Crystal & Symmetry & Case & Functional & Mean outward shift of the defect site's first shell of neighbours [Å] & Largest shift of a host atom [Å] \\
\hline
Tc2Al & I4/mmm & neutral Al vacancy, 27-atom cell & DFT-PBEsol & -0.012 & 0.058 \\
orthorhombic ZnPt₃O₆ & Cmmm & neutral O vacancy (V_O) (4-fold site), 30-atom cell & DFT-r2SCAN & 0.017 & 0.203 \\
hexagonal NbSiC₂ & P6₃mc & neutral Nb vacancy (V_Nb), 32-atom cell & DFT-PBE & 0.104 & 0.110 \\
rhombohedral zinc sulphide (ZnS) & R3m & neutral S vacancy (V_S) (site 3 of 4), 32-atom cell & DFT-PBEsol & -0.221 & 0.546 \\
trigonal ordered NbS₁.₅Se₀.₅ & P3m1 & neutral S antisite on the Se site (S_Se) (site 1 of 2), 36-atom cell & PBE+D3(BJ) & -0.036 & 0.039 \\
half-Heusler NiScSb & - & neutral Ni vacancy (V_Ni), 24-atom cell & DFT-r2SCAN & -0.036 & 0.105 \\
trigonal ordered GaSe₀.₅S₀.₅ & P3m1 & neutral Se vacancy (V_Se) (site 1 of 2), 32-atom cell & PBE+D3(BJ) & -0.234 & 0.243 \\
monoclinic ordered In₀.₈Ga₀.₂As & Cm & neutral As vacancy (V_As) (next to 1 Ga and 3 In), 30-atom cell & DFT-PBE & -0.167 & 0.646 \\
cubic ordered BaHf₀.₅Zr₀.₅O₃ & Fm3̄m & neutral Hf vacancy (V_Hf), 40-atom cell & DFT-PBEsol & 0.093 & 0.143 \\
lautite (CuAsS) & Pnma & neutral S vacancy (V_S), 24-atom cell & DFT-PBEsol & 0.261 & 0.507 \\
rhombohedral ordered In₀.₅GaAl₀.₅O₃ & R3 & neutral Al antisite on the In site (Al_In), 40-atom cell & DFT-PBEsol & -0.167 & 0.219 \\
GaAlN2 & P3m1 & neutral Al vacancy (site 2 of 3), 48-atom cell & DFT-PBEsol & 0.229 & 0.266 \\